DFT results

Within PBEsol, Ga2PSb (P3m1) is found to have a mean atomic volume of 24.1 Å3/atom.